Computed values

PtCuAl4(101) surface [P4/mmm], 6.7 Å thick film / DFT-PBEsol / density of electronic states g(E) within roughly 0.2 eV on either side of the Fermi level: 0.335 states/eV per atom
HfNbC2 [P4/mmm], zirconium-on-hafnium substitution, 1 of 8 replaced / DFT-PBEsol / substitution energy E_sub: 0.18 eV
ordered GaAs0.2Sb0.8 [I-4m2] / DFT-PBE / a-axis length: 4.340 angstrom / c: 30.50 angstrom / ρ_calc: 5.265 g cm⁻³ / avg. NN distance r_NN: 2.641 angstrom / minimum interatomic distance: 2.563 angstrom
In6P3AsSb2 [P3m1], neutral antimony-on-phosphorus antisite defect (site 2 of 3), 36-atom cell, chemical potentials of the pure elements / DFT-PBE (remark: doubtful) / ΔE_f: 0.16 eV
ZnSnAs2 [P3m1], neutral tin monovacancy, 36-atom cell, chemical potentials of the pure elements / DFT (LDA) (remark: doubtful: it includes the strain energy of another functional's geometry) / ΔE_f: 3.22 eV
Li4SiO4 [Cmcm] / LAK / volume: 9.0 A^3/atom
Ga5Al3N3SbAs4 [P3m1] / SevenNet-0 (machine-learned potential) / elastic stiffness constant C44: 17.57 GPa / maximum zone-centre vibrational frequency of the computational cell: 633.0 1/cm
RuRh5(100) surface [C2/m], 5.7 Å thick film / DFT-PBE / vacuum work function: 4.82 eV
PdNb2S6, two-dimensional (2D) nanosheet / DFT (LDA) (remark: doubtful) / vacuum work function: 5.91 eV
SnSiO4 [Cmmm], (010) surface, 9.7 Å film / DFT-r2SCAN / E_vac − E_VBM: 7.26 eV
MgCd3O4 [Cm], (010) surface, 5.3 Å film / DFT-PBE / calculated bandgap energy: 1.22 eV
Zn2SiO4 [I-42d], Sb substituting for Si, 1 in 4 / DFT-PBEsol / a-axis length: 7.086 angstrom / c: 6.634 angstrom / average distance from the dopant site to its 4 nearest neighbors: 1.978 angstrom / change in average atomic volume: 5.139 %